* alpha-SnO (space group P4/nmm), interstitial Mg: HSE (remark: a lower state may be missing; a further charge may be stable; a charge may not be stable; this method missed its lab check) highest thermodynamically stable charge state 2 e
* gaseous Ge(OH)(OiPr), name: hydroxo(isopropoxo)germanium: binary-encounter-Bethe (BEB) theory on Hartree-Fock orbitals with an ωB97M-V threshold (remark: not checked against measurements) total cross section for ionization by electron impact at 10 eV 0.0365 Å², total cross section for ionization by electron impact at 12 eV 0.353 Å², total cross section for ionization by electron impact at 15 eV 1.36 Å², total cross section for ionization by electron impact at 20 eV 4.22 Å², total cross section for ionization by electron impact at 30 eV 8.76 Å², total cross section for ionization by electron impact at 50 eV 12.8 Å²
* intermediate 1 in the scission of the Si-Ge bond of SiGe (cluster model SiF<sub>3</sub>-GeH<sub>3</sub>) by the HF<sub>2</sub>⁻ anion in an aqueous medium, 3 further explicit waters, etchant at 1 mol/L, associative path; at this point: adduct: B3LYP-D4/C-PCM Si–Ge distance to the leaving group 2.391 Å
* free-standing α-Al<sub>2</sub>O<sub>3</sub>(11-20) slab (corundum, R-3c) with 6 cation layers, indexed using lattice parameters 4.8, 4.8 and 13.0 Å, applied biaxial strain of -2%, nothing adsorbed: one-shot HSE06 on r2SCAN+rVV10 orbitals and geometries (remark: not checked against measurements; the k-mesh can miss a band edge) mean IE of the two faces 7.91 eV, electron affinity averaged over both surfaces 2.69 eV, calculated VBM–CBM gap (counting any surface states) 5.22 eV
* the aqueous cleavage of the Y-O bond of YCl2(H2O)-OY(OH)2(H2O) (a cluster model of Y2O3) by water, 3 further explicit waters, in pure water, hydrolysis: LC-ωPBE-D3(BJ)/SMD//B3LYP-D4 (remark: this method missed its lab check; includes the metal's uptake of water; the metal may hold too few waters; forms with a further bridge, which can be much lower, were left out) ΔG<sub>RC</sub> relative to isolated reactants (T = 25 °C) -83.8 kJ/mol, ΔG(separated reactants → TS) at 25 °C for Y–O rupture -48.1 kJ/mol, Gibbs energy ΔG of the post-reactive complex relative to the reactants at infinite separation (25 °C) -69.4 kJ/mol
* gaseous ZrCl2(OH)⁻, singlet, anion of: dichloro(hydroxo)zirconium: r2SCAN-D4//ωB97X-D3(BJ) singlet-to-triplet electronic energy change 0.09 eV
* amorphous In-Ga-Zn oxide (In:Ga:Zn = 2:2:1), O atom (bonded to 3 In and 1 Zn; 3.17 Å from the defect) at interstitial H (charge -1; as a hydroxyl; nearest metals Zn at 2.5 Å, In at 2.7 Å, In at 2.8 Å, Ga at 2.9 Å and Zn at 2.9 Å): r²SCAN (remark: not checked against measurements; a learned potential made the glass; it may ionize in a larger cell; metals trap two of the electrons, and in HSE06 such forms are almost never as stable as charge +1; includes a lasting rearrangement of the glass; without the cell's charged background, about 0.2 eV higher per unit of positive charge; with the core hole its sign may differ) O 1s binding energy shift in the initial-state approximation, relative to the O mean in the pristine film 0.53 eV, change in the atom's initial-state O 1s binding energy on introducing the defect 0.57 eV
* wurtzite GaN (space group P63mc), Ga on N's site, charge 0, spin 1, about C3v symmetry, nucleus: Ga with 4 N at 1.93 to 1.96 Å, 4.98 Å from the atom with the most spin, mean of 6 alike: HSE (remark: the isotropic part lacks core polarization) isotropic hf interaction constant a of ⁶⁹Ga 23.5 MHz, anisotropic part (A∥ − a<sub>iso</sub>)/2 of the ⁶⁹Ga hyperfine interaction 1.87 MHz
* zinc-blende gallium arsenide (space group No. 216), As-site Si, q = -1, without phonon-carrier scattering: r2SCAN + T-matrix and Boltzmann transport (remark: this method missed its lab check on dopants that give free carriers; the defect's scattering is probably a little low) lattice thermal conductivity at 300 K for a defect concentration of 1 × 10¹⁷ cm⁻³ 42.6 W/m·K, κ<sub>L</sub> at 300 K with 1 × 10¹⁸ defects/cm³ 42.5 W/m·K, lattice thermal conductivity at 300 K for a defect concentration of 1 × 10¹⁹ cm⁻³ 41.7 W/m·K, lattice thermal conductivity at 300 K for a defect concentration of 1 × 10²⁰ cm⁻³ 36.2 W/m·K, lattice thermal conductivity at 300 K for a defect concentration of 1 × 10²¹ cm⁻³ 21.1 W/m·K
* MoP (molybdenum phosphide) (space group No. 187), suspended (0001)-oriented film, 1.11 nm in thickness,, thickness 7 atomic layers, two P-terminated surfaces, T = 300 K, I ∥ [11-20]: RPBE on rescaled r2SCAN geometries (remark: not checked against measurements; very sensitive to the Fermi level) ballistic conductance per unit width for a Fermi level shift of -0.2 eV 8.04 G₀/nm, ballistic conductance per unit width for a Fermi level shift of -0.1 eV 4.86 G₀/nm, ballistic conductance per unit width for a Fermi level shift of +0.1 eV 6.35 G₀/nm, ballistic conductance per unit width for a Fermi level shift of +0.2 eV 8.90 G₀/nm
* lithium- and scandium-codoped wurtzite ZnO, with 25% and 25% of cation sites occupied, respectively, zero external stress, random alloy modelled by one Zn<sub>24</sub>Li<sub>12</sub>Sc<sub>12</sub>O<sub>48</sub> SQS, no domain walls: GGA-PBEsol (remark: not checked against measurements) C11 144 GPa, C12 94 GPa, C13 92 GPa, C33 100 GPa, C44 48 GPa
* a-InGaZnO<sub>4</sub> (low density, 4.75 g/cc), O atom (bonded to 2 In and 1 Zn at 1.97 to 2.15 Å), no defects, quench #3: HSE06 on r2SCAN geometries (remark: such values missed their lab check; a learned potential made the glass) ¹⁷O NMR quadrupolar coupling parameter C_Q 6.71 MHz